Within DFT-r2SCAN, ScCoF6 (No. 148) (on the lattice of TlCoF6) is found to have a spin polarisation near the Fermi level of -100 % and a largest spin moment on one atom of 3.253 μB.